crystal, symmetry, theory, result, experiment
2H epsilon-GaSe, -, r2SCAN+rVV10, CBM effective mass 0.27 m_0, "GaSe (phase not stated): electron mass = 0.17 m_e (in the basal plane, direct-gap conduction band minimum)"
Ag3Ga4, P-1, r²SCAN, Ag 4d orbital occupancy per atom 9.7; centre of gravity of the occupied Ag 4d states with respect to the Fermi energy -5.39 eV; Ga 4s orbital occupancy per atom 1.3; centre of gravity of the occupied Ga 4s states with respect to the Fermi energy -6.13 eV; Ga 4p orbital occupancy per atom 2.2; centre of gravity of the occupied Ga 4p states with respect to the Fermi energy -3.85 eV, -